Relaxed structures from a DFT study of interstitial B at the 30° Shockley partial in Ge (Fd-3m)

They can include metastable forms and reference structures, such as a clean host or a free molecule. Learned potentials proposed many of the starting structures, and made any amorphous part.

The defect in the dipole's cell (BGe576, charge +1), relaxed in r2SCAN:
577
Lattice="21.4749 -19.7064 0.976 20.3655 19.7064 -0.8394 0 0 16.0607" pbc="T T T"
Ge 12.515 9.424 -0.336
Ge 28.771 10.251 -0.286
Ge 17.224 6.147 -0.162
Ge 26.489 6.965 -0.189
Ge 26.47 9.414 -0.2
Ge 14.851 10.244 -0.22
Ge 14.876 12.718 -0.199
Ge 17.279 3.688 -0.093
Ge 24.238 3.687 -0.076
Ge 24.185 6.141 -0.135
Ge 19.546 6.959 -0.133
Ge 19.526 9.417 -0.149
Ge 21.846 10.234 -0.146
Ge 21.853 12.692 -0.116
Ge 17.22 13.517 -0.127
Ge 24.169 13.512 -0.144
Ge 24.206 15.969 -0.077
Ge 21.937 2.86 -0.05
Ge 17.28 15.978 -0.048
Ge 19.62 16.808 -0.025
Ge 19.744 -0.417 0.09
Ge 15.201 0.405 0.075
Ge 22.042 0.404 0.07
Ge 12.936 -0.43 0.154
Ge 12.97 -2.901 0.286
Ge 26.871 -2.877 0.282
Ge 29.326 -6.952 0.431
Ge 10.748 -6.303 0.457
Ge 31.662 -6.096 0.531
Ge 10.741 -3.896 0.457
Ge 31.67 -3.6 0.487
Ge 8.411 -7.023 0.581
Ge 6.143 -2.897 0.701
Ge 34.042 -2.832 0.879
Ge 6.206 -0.412 0.877
Ge 3.95 0.427 0.975
Ge 41.293 -0.426 1.105
Ge 39.006 0.418 1.166
Ge 4.235 2.885 1.201
Ge 6.604 3.686 1.281
Ge 34.288 -0.389 1.354
Ge 6.649 6.153 1.369
Ge 34.562 3.765 1.484
Ge 34.586 6.204 1.532
Ge 8.998 6.938 1.581
Ge 11.347 10.268 1.642
Ge 32.26 2.985 1.692
Ge 13.712 6.138 1.748
Ge 29.956 7 1.665
Ge 29.947 9.444 1.685
Ge 9.601 -0.654 1.793
Ge 11.436 2.81 1.754
Ge 13.755 3.671 1.833
Ge 27.663 6.155 1.804
Ge 16.04 6.963 1.827
Ge 16.028 9.429 1.804
Ge 25.313 10.227 1.818
Ge 25.314 12.677 1.844
Ge 18.457 2.863 1.941
Ge 25.414 2.867 1.929
Ge 20.769 3.681 1.946
Ge 27.709 3.703 1.862
Ge 20.712 6.138 1.885
Ge 23.025 6.956 1.874
Ge 23.002 9.41 1.859
Ge 18.358 10.238 1.854
Ge 18.375 12.7 1.885
Ge 20.701 13.517 1.901
Ge 30.09 -0.399 2.035
Ge 20.753 15.976 1.975
Ge 23.076 16.806 1.955
Ge 16.289 -0.419 2.137
Ge 23.231 -0.422 2.077
Ge 11.75 0.383 2.134
Ge 18.589 0.409 2.097
Ge 25.521 0.412 2.055
Ge 18.768 -16.817 2.187
Ge 21.091 -15.986 2.167
Ge 21.14 -13.528 2.244
Ge 21.062 -3.693 2.213
Ge 16.422 -2.876 2.226
Ge 23.373 -2.875 2.222
Ge 16.527 -12.687 2.301
Ge 23.466 -12.71 2.262
Ge 16.525 -10.237 2.329
Ge 23.48 -10.249 2.296
Ge 18.837 -9.42 2.29
Ge 25.809 -9.436 2.345
Ge 18.811 -6.966 2.279
Ge 25.795 -6.973 2.326
Ge 14.173 -6.165 2.344
Ge 21.123 -6.149 2.27
Ge 14.129 -3.711 2.291
Ge 28.078 -3.688 2.329
Ge 28.123 -6.152 2.409
Ge 9.582 -3.011 2.432
Ge 30.397 -2.826 2.411
Ge 32.251 0.631 2.353
Ge 30.493 -10.281 2.513
Ge 11.898 -9.462 2.451
Ge 11.882 -7.022 2.476
Ge 32.844 -6.952 2.575
Ge 7.256 -6.22 2.609
Ge 7.278 -3.781 2.654
Ge 35.192 -6.164 2.781
Ge 7.579 0.373 2.802
Ge 35.242 -3.697 2.867
Ge 37.611 -2.897 2.946
Ge 2.831 -0.428 2.974
Ge 0.547 0.416 3.034
Ge 37.908 -0.441 3.174
Ge 35.657 0.399 3.275
Ge 7.803 2.821 3.271
Ge 35.705 2.884 3.437
Ge 10.177 6.08 3.625
Ge 33.431 7.013 3.558
Ge 10.173 3.583 3.686
Ge 31.098 3.883 3.666
Ge 31.096 6.289 3.683
Ge 12.511 6.939 3.727
Ge 12.515 9.424 3.681
Ge 28.79 10.23 3.727
Ge 26.504 6.967 3.823
Ge 26.479 9.418 3.814
Ge 14.852 10.242 3.802
Ge 14.874 12.714 3.829
Ge 14.949 2.855 3.886
Ge 28.871 2.89 3.864
Ge 17.27 3.682 3.925
Ge 24.253 3.685 3.936
Ge 17.216 6.144 3.854
Ge 24.198 6.14 3.879
Ge 19.54 6.957 3.883
Ge 19.524 9.417 3.865
Ge 21.845 10.235 3.869
Ge 21.859 12.694 3.897
Ge 17.215 13.518 3.898
Ge 24.178 13.514 3.869
Ge 24.225 15.972 3.933
Ge 28.908 0.421 4.015
Ge 21.95 2.862 3.964
Ge 17.271 15.978 3.98
Ge 19.608 16.807 4
Ge 19.792 -0.414 4.099
Ge 26.644 -0.417 4.096
Ge 15.076 0.402 4.124
Ge 22.09 0.409 4.084
Ge 22.222 -16.818 4.167
Ge 17.639 -15.977 4.217
Ge 24.562 -15.989 4.193
Ge 17.593 -3.695 4.234
Ge 19.895 -2.869 4.209
Ge 12.768 -0.456 4.232
Ge 17.675 -13.521 4.288
Ge 24.621 -13.527 4.273
Ge 19.99 -12.701 4.261
Ge 26.961 -12.717 4.341
Ge 19.994 -10.242 4.294
Ge 15.369 -9.42 4.346
Ge 22.314 -9.427 4.299
Ge 15.346 -6.971 4.34
Ge 22.291 -6.969 4.286
Ge 24.613 -6.157 4.317
Ge 17.651 -6.148 4.288
Ge 24.557 -3.699 4.251
Ge 12.972 -2.903 4.308
Ge 26.871 -2.866 4.295
Ge 13.07 -10.263 4.426
Ge 26.986 -10.247 4.367
Ge 29.333 -6.952 4.443
Ge 29.325 -9.435 4.49
Ge 10.701 -6.174 4.481
Ge 31.671 -6.097 4.54
Ge 10.684 -3.711 4.489
Ge 31.686 -3.604 4.481
Ge 8.409 -7.027 4.596
Ge 6.185 -2.929 4.707
Ge 6.4 -0.461 4.823
Ge 34.076 -2.855 4.87
Ge 4.097 0.406 4.94
Ge 32.316 0.634 4.915
Ge 34.454 -0.422 5.246
Ge 41.235 -0.427 5.17
Ge 38.953 0.417 5.244
Ge 4.258 2.875 5.204
Ge 6.618 3.677 5.276
Ge 6.659 6.148 5.372
Ge 34.59 3.781 5.461
Ge 34.597 6.217 5.538
Ge 32.297 2.989 5.568
Ge 9.003 6.938 5.59
Ge 29.954 7.015 5.732
Ge 29.946 9.452 5.732
Ge 11.345 10.271 5.658
Ge 11.404 2.792 5.784
Ge 13.701 6.125 5.768
Ge 27.663 6.157 5.827
Ge 16.032 6.953 5.846
Ge 16.026 9.42 5.821
Ge 25.313 10.223 5.833
Ge 30.279 -0.365 5.937
Ge 13.737 3.653 5.854
Ge 27.705 3.704 5.868
Ge 20.715 6.139 5.896
Ge 23.027 6.955 5.884
Ge 23.002 9.409 5.872
Ge 18.358 10.232 5.87
Ge 18.38 12.694 5.899
Ge 25.309 12.672 5.864
Ge 20.706 13.516 5.914
Ge 18.462 2.866 5.952
Ge 25.415 2.866 5.953
Ge 20.773 3.683 5.957
Ge 20.761 15.975 5.985
Ge 23.087 16.807 5.963
Ge 16.324 -0.42 6.103
Ge 23.238 -0.418 6.123
Ge 18.613 0.411 6.081
Ge 25.534 0.413 6.106
Ge 18.759 -16.815 6.208
Ge 21.084 -15.982 6.19
Ge 21.065 -3.69 6.23
Ge 16.426 -2.876 6.233
Ge 23.377 -2.873 6.237
Ge 21.137 -13.524 6.263
Ge 16.536 -12.679 6.309
Ge 23.463 -12.702 6.28
Ge 16.529 -10.23 6.343
Ge 23.482 -10.24 6.311
Ge 18.84 -9.416 6.307
Ge 18.812 -6.962 6.299
Ge 25.806 -6.961 6.339
Ge 21.125 -6.146 6.288
Ge 14.135 -3.713 6.312
Ge 28.103 -3.665 6.335
Ge 11.575 0.356 6.256
Ge 11.898 -9.462 6.437
Ge 25.813 -9.427 6.362
Ge 11.887 -7.026 6.439
Ge 14.179 -6.166 6.352
Ge 28.138 -6.136 6.417
Ge 30.435 -2.802 6.403
Ge 30.494 -10.282 6.526
Ge 32.837 -6.948 6.593
Ge 7.25 -6.23 6.631
Ge 9.549 -3.002 6.58
Ge 7.256 -3.792 6.702
Ge 35.182 -6.158 6.806
Ge 35.227 -3.688 6.895
Ge 2.9 -0.426 6.935
Ge 7.393 0.411 6.925
Ge 37.587 -2.886 6.97
Ge 0.614 0.417 7.009
Ge 37.749 -0.417 7.234
Ge 9.53 -0.649 7.255
Ge 35.45 0.452 7.341
Ge 7.766 2.845 7.304
Ge 35.663 2.919 7.454
Ge 10.167 6.084 7.644
Ge 33.436 7.02 7.566
Ge 10.155 3.59 7.708
Ge 31.16 3.702 7.652
Ge 31.146 6.164 7.689
Ge 12.505 6.94 7.744
Ge 12.514 9.424 7.695
Ge 28.775 10.245 7.748
Ge 26.494 6.962 7.838
Ge 26.473 9.412 7.83
Ge 14.852 10.24 7.817
Ge 14.878 12.712 7.841
Ge 14.964 2.854 7.897
Ge 28.875 2.894 7.87
Ge 17.278 3.688 7.938
Ge 24.242 3.686 7.949
Ge 17.224 6.147 7.869
Ge 24.188 6.139 7.895
Ge 19.545 6.959 7.897
Ge 19.526 9.417 7.881
Ge 21.846 10.233 7.884
Ge 21.854 12.691 7.915
Ge 17.219 13.518 7.906
Ge 24.169 13.511 7.886
Ge 29.118 0.451 7.979
Ge 21.941 2.86 7.979
Ge 17.278 15.98 7.985
Ge 24.207 15.968 7.953
Ge 19.62 16.808 8.009
Ge 19.75 -0.416 8.122
Ge 26.797 -0.41 8.088
Ge 15.198 0.405 8.105
Ge 22.052 0.405 8.103
Ge 22.241 -16.817 8.173
Ge 17.621 -15.978 8.236
Ge 24.578 -15.989 8.196
Ge 19.889 -2.87 8.225
Ge 12.934 -0.43 8.184
Ge 17.667 -13.519 8.304
Ge 24.629 -13.528 8.28
Ge 19.985 -12.7 8.279
Ge 19.997 -10.241 8.31
Ge 22.317 -9.423 8.315
Ge 22.3 -6.963 8.301
Ge 17.641 -6.147 8.304
Ge 24.623 -6.148 8.33
Ge 17.586 -3.691 8.251
Ge 24.569 -3.687 8.262
Ge 12.969 -2.901 8.316
Ge 26.893 -2.863 8.303
Ge 26.969 -12.723 8.35
Ge 26.988 -10.251 8.379
Ge 13.053 -10.241 8.441
Ge 15.364 -9.425 8.361
Ge 15.335 -6.974 8.357
Ge 29.325 -9.434 8.504
Ge 29.328 -6.949 8.457
Ge 10.748 -6.304 8.487
Ge 10.741 -3.897 8.488
Ge 31.667 -3.593 8.497
Ge 8.413 -7.029 8.614
Ge 31.663 -6.091 8.559
Ge 6.143 -2.899 8.73
Ge 34.038 -2.832 8.897
Ge 6.206 -0.412 8.906
Ge 3.951 0.427 9.005
Ge 41.293 -0.426 9.143
Ge 39.005 0.421 9.201
Ge 4.236 2.885 9.231
Ge 6.604 3.686 9.312
Ge 34.265 -0.38 9.353
Ge 6.649 6.154 9.399
Ge 34.575 3.792 9.5
Ge 34.592 6.226 9.555
Ge 8.998 6.94 9.611
Ge 32.273 3.012 9.702
Ge 29.964 6.995 9.702
Ge 29.949 9.439 9.725
Ge 11.346 10.27 9.673
Ge 9.601 -0.655 9.822
Ge 11.435 2.81 9.784
Ge 13.712 6.137 9.778
Ge 27.666 6.158 9.835
Ge 16.029 9.426 9.837
Ge 25.314 10.226 9.848
Ge 13.755 3.671 9.863
Ge 27.702 3.705 9.879
Ge 20.712 6.137 9.914
Ge 16.04 6.961 9.859
Ge 23.024 6.955 9.902
Ge 23.002 9.409 9.888
Ge 18.359 10.237 9.884
Ge 18.376 12.698 9.915
Ge 25.314 12.676 9.874
Ge 20.703 13.516 9.932
Ge 18.457 2.863 9.97
Ge 25.413 2.865 9.958
Ge 20.769 3.682 9.974
Ge 20.755 15.975 10.006
Ge 23.077 16.805 9.985
Ge 23.262 -0.418 10.101
Ge 30.159 -0.373 10.096
Ge 18.586 0.409 10.124
Ge 25.568 0.411 10.066
Ge 18.777 -16.812 10.21
Ge 21.098 -15.983 10.195
Ge 21.068 -3.689 10.242
Ge 23.382 -2.872 10.247
Ge 16.286 -0.42 10.165
Ge 11.749 0.382 10.164
Ge 21.143 -13.524 10.273
Ge 16.536 -12.678 10.329
Ge 23.47 -12.706 10.292
Ge 23.484 -10.244 10.325
Ge 18.841 -9.415 10.32
Ge 18.814 -6.961 10.309
Ge 21.128 -6.145 10.299
Ge 14.128 -3.711 10.321
Ge 16.421 -2.875 10.256
Ge 16.529 -10.229 10.358
Ge 25.814 -9.43 10.375
Ge 25.801 -6.965 10.355
Ge 14.173 -6.165 10.375
Ge 28.131 -6.143 10.437
Ge 28.089 -3.674 10.352
Ge 30.414 -2.814 10.435
Ge 30.493 -10.279 10.542
Ge 11.897 -9.46 10.481
Ge 11.882 -7.021 10.507
Ge 9.582 -3.012 10.462
Ge 32.323 0.697 10.48
Ge 32.84 -6.948 10.604
Ge 7.256 -6.22 10.639
Ge 7.278 -3.781 10.684
Ge 35.186 -6.155 10.814
Ge 7.579 0.373 10.831
Ge 35.227 -3.681 10.897
Ge 37.603 -2.897 10.98
Ge 2.837 -0.428 11.005
Ge 0.555 0.417 11.065
Ge 37.901 -0.442 11.218
Ge 35.657 0.452 11.238
Ge 7.803 2.822 11.301
Ge 35.725 2.927 11.451
Ge 33.433 7.011 11.586
Ge 10.173 3.583 11.717
Ge 31.068 3.858 11.658
Ge 10.177 6.08 11.655
Ge 31.102 6.275 11.73
Ge 12.515 9.424 11.71
Ge 12.511 6.939 11.757
Ge 26.478 9.418 11.844
Ge 14.85 10.244 11.832
Ge 28.789 10.235 11.758
Ge 14.949 2.854 11.915
Ge 28.838 2.904 11.9
Ge 17.217 6.141 11.885
Ge 24.196 6.14 11.907
Ge 19.54 6.956 11.912
Ge 26.501 6.968 11.851
Ge 19.525 9.416 11.895
Ge 21.845 10.234 11.899
Ge 14.872 12.719 11.858
Ge 21.86 12.693 11.927
Ge 17.215 13.515 11.926
Ge 24.179 13.513 11.898
Ge 28.924 0.446 12.023
Ge 21.947 2.861 11.992
Ge 17.271 3.681 11.955
Ge 24.248 3.685 11.963
Ge 17.27 15.975 12.008
Ge 24.227 15.972 11.963
Ge 19.608 16.806 12.028
Ge 19.792 -0.415 12.121
Ge 26.657 -0.42 12.134
Ge 22.09 0.407 12.098
Ge 22.224 -16.817 12.197
Ge 17.664 -15.966 12.241
Ge 24.564 -15.988 12.223
Ge 19.895 -2.87 12.237
Ge 15.075 0.402 12.153
Ge 17.681 -13.512 12.317
Ge 24.621 -13.527 12.303
Ge 19.996 -12.696 12.292
Ge 19.997 -10.239 12.324
Ge 22.317 -9.424 12.33
Ge 22.293 -6.967 12.316
Ge 24.616 -6.155 12.347
Ge 17.65 -6.15 12.317
Ge 17.593 -3.696 12.263
Ge 24.557 -3.697 12.28
Ge 12.972 -2.903 12.338
Ge 26.875 -2.869 12.321
Ge 12.767 -0.456 12.262
Ge 26.961 -12.717 12.371
Ge 26.985 -10.247 12.397
Ge 15.368 -9.423 12.376
Ge 15.345 -6.972 12.37
Ge 13.068 -10.263 12.458
Ge 29.324 -9.436 12.521
Ge 29.328 -6.952 12.473
Ge 10.7 -6.174 12.512
Ge 10.684 -3.711 12.52
Ge 31.661 -3.61 12.509
Ge 8.408 -7.023 12.628
Ge 31.665 -6.103 12.574
B 32.571 0.779 12.571
Ge 6.186 -2.927 12.736
Ge 34.029 -2.838 12.892
Ge 6.402 -0.46 12.853
Ge 4.101 0.406 12.97
Ge 34.34 -0.365 13.193
Ge 41.243 -0.429 13.197
Ge 4.258 2.876 13.235
Ge 38.964 0.419 13.274
Ge 6.619 3.677 13.306
Ge 6.659 6.148 13.403
Ge 32.326 2.932 13.52
Ge 34.62 3.769 13.492
Ge 34.588 6.212 13.569
Ge 9.004 6.938 13.621
Ge 11.346 10.271 13.688
Ge 11.405 2.792 13.814
Ge 13.701 6.125 13.798
Ge 29.947 7.019 13.761
Ge 16.026 9.42 13.849
Ge 29.944 9.456 13.762
Ge 13.738 3.653 13.883
Ge 27.688 3.709 13.912
Ge 20.714 6.138 13.926
Ge 27.655 6.162 13.859
Ge 16.033 6.953 13.875
Ge 23.026 6.955 13.914
Ge 23.001 9.409 13.902
Ge 18.358 10.231 13.899
Ge 25.311 10.224 13.863
Ge 18.381 12.692 13.928
Ge 25.308 12.673 13.895
Ge 20.707 13.515 13.943
Ge 30.135 -0.401 14.007
Ge 18.462 2.864 13.982
Ge 25.4 2.867 13.984
Ge 20.772 3.682 13.987
Ge 20.762 15.974 14.014
Ge 23.088 16.807 13.992
Ge 16.325 -0.421 14.131
Ge 23.216 -0.423 14.141
Ge 18.614 0.41 14.106
Ge 25.504 0.411 14.123
Ge 18.762 -16.814 14.241
Ge 21.087 -15.982 14.221
Ge 21.137 -13.524 14.294
Ge 16.534 -12.688 14.341
Ge 23.464 -12.703 14.311
Ge 23.481 -10.241 14.342
Ge 18.837 -9.421 14.337
Ge 18.808 -6.966 14.329
Ge 21.121 -6.15 14.317
Ge 14.135 -3.714 14.342
Ge 21.06 -3.694 14.259
Ge 16.426 -2.877 14.263
Ge 23.372 -2.876 14.266
Ge 11.576 0.356 14.287
Ge 16.525 -10.237 14.374
Ge 25.813 -9.429 14.393
Ge 25.8 -6.964 14.372
Ge 14.179 -6.167 14.383
Ge 28.081 -3.671 14.371
Ge 11.898 -9.463 14.47
Ge 11.887 -7.026 14.47
Ge 28.134 -6.143 14.452
Ge 30.423 -2.831 14.454
Ge 30.494 -10.281 14.557
Ge 32.837 -6.948 14.624
Ge 9.549 -3 14.611
Ge 7.248 -6.226 14.66
Ge 7.255 -3.789 14.732
Ge 32.345 0.62 14.666
Ge 35.177 -6.14 14.827
Ge 35.216 -3.66 14.919
Ge 37.589 -2.888 14.995
Ge 2.904 -0.426 14.964
Ge 0.619 0.417 15.037
Ge 7.394 0.411 14.956
Ge 37.757 -0.423 15.248
Ge 9.531 -0.648 15.287
Ge 7.766 2.845 15.335
Ge 35.445 0.436 15.36
Ge 35.66 2.905 15.5
Ge 33.434 7.009 15.604
Ge 10.155 3.59 15.738
Ge 31.153 3.684 15.688
Ge 10.168 6.085 15.675
Ge 31.14 6.161 15.707
Ge 12.506 6.939 15.773
Ge 14.965 2.854 15.927
Ge 28.858 2.878 15.902
Ge 28.978 0.424 16.042
Ge 26.691 -0.43 16.126
Ge 22.239 -16.817 16.206
Ge 24.577 -15.99 16.227
Ge 17.62 -15.984 16.269
Ge 17.662 -13.525 16.338
Ge 24.628 -13.529 16.312
Ge 19.982 -12.705 16.31
Ge 19.992 -10.246 16.341
Ge 22.313 -9.429 16.346
Ge 22.292 -6.971 16.332
Ge 17.639 -6.15 16.335
Ge 17.584 -3.693 16.281
Ge 24.551 -3.7 16.296
Ge 19.887 -2.872 16.255
Ge 26.969 -12.725 16.381
Ge 26.987 -10.253 16.411
Ge 15.362 -9.429 16.393
Ge 15.333 -6.978 16.388
Ge 24.614 -6.158 16.362
Ge 13.051 -10.248 16.472
Ge 29.325 -9.437 16.535
